orthorhombic Fe2CoPt3NiRh (space group Pmm2), 1 + 1 superlattice by PBE → average distance between Rh and its 12 nearest neighbours 2.693 Å